Simulation summary

We ran ωB97M-V//ωB97X-D3(BJ) on gaseous Si(OEt) (name: ethoxosilicon) and found that its energy change on structural relaxation of the cation after vertical ionization is -0.54 eV and its ΔE for anion relaxation from the neutral equilibrium structure is -0.11 eV.
We ran ωB97M-V//ωB97X-D3(BJ) on gaseous Ti(NH2)(NMe2) (name: amido(dimethylamido)titanium) (remark: a structure keeps a stray imaginary mode) and found that its energy change on structural relaxation of the cation after vertical ionization is -0.14 eV.